Computed values

- N2O adsorbed on Ge(100)-(2×1), with one Cl on each dimer atom, coverage 0.78 per nm², intact: r2SCAN+rVV10 shortest adsorbate-surface O(ads)···Ge(surf) contact (non-bonded) 3.16 Å, largest adsorption-induced change in N-O bond length 0.007 Å, maximum adsorption-induced N–N bond length change -0.005 Å